Calculated properties

DFT (PBE) run on Au3Be4In (R3) finished: density of states within about 0.2 eV of the Fermi level = 0.233 states/eV per atom
DFT (PBEsol) run on Cu3Co2 (R-3m), -1.5% biaxial strain in the (0001) plane finished: density of states within about 0.2 eV of the Fermi level = 0.865 states/eV per atom, spin polarisation near the Fermi level = -58.87 %, largest spin moment on one atom = 1.500 μB, energy relative to the unstrained cell = 6.903 meV/atom, mean in-plane stress, positive in tension = -6.793 GPa
DFT (PBEsol) run on WAg (Cmme) finished: density of states within about 0.2 eV of the Fermi level = 0.488 states/eV per atom, mean Fermi velocity = 5.657 10⁵ m/s, Drude plasma energy (mean over directions) = 5.732 eV, resistivity times mean free path, ρλ (mean over directions) = 10.61 10⁻¹⁶ Ω m²
DFT (PBE) run on WTaTi2N4 (P3m1) finished: density of states within about 0.2 eV of the Fermi level = 0.402 states/eV per atom
DFT (PBE) run on WNbCO (P3m1) finished: density of states within about 0.2 eV of the Fermi level = 0.857 states/eV per atom, mean Fermi velocity = 1.975 10⁵ m/s, elastic constant C11 = 270.0 GPa, elastic constant C12 = 162.6 GPa, elastic constant C13 = 186.1 GPa, elastic constant C33 = 525.3 GPa
DFT (PBE) run on L12 FePd3 (Pm-3m), +2.4% biaxial strain in the (001) plane, other dimensions held finished: density of states within about 0.2 eV of the Fermi level = 0.935 states/eV per atom, mean Fermi velocity = 2.895 10⁵ m/s, spin polarisation near the Fermi level = -51.07 %, largest spin moment on one atom = 3.332 μB, energy relative to the unstrained cell = 17.60 meV/atom, mean in-plane stress, positive in tension = 7.606 GPa; vs measured: unstrained FePd3 (Cu3Au type, Pm-3m): ordered moment 2.73 μB (for Fe, 300 K, neutron diffraction and magnetization)
DFT (PBE) run on Co2RuNb (P4/mmm) finished: density of states within about 0.2 eV of the Fermi level = 1.074 states/eV per atom, mean Fermi velocity = 3.221 10⁵ m/s, Drude plasma energy (mean over directions) = 5.202 eV, Drude plasma energy (in the basal plane) = 4.963 eV, Drude plasma energy (along c) = 5.650 eV, resistivity times mean free path, ρλ (mean over directions) = 6.811 10⁻¹⁶ Ω m²
DFT-LDA run on Ga (gallium) (Cmce), -2.4% biaxial strain in the (001) plane finished: density of states within about 0.2 eV of the Fermi level = 0.207 states/eV per atom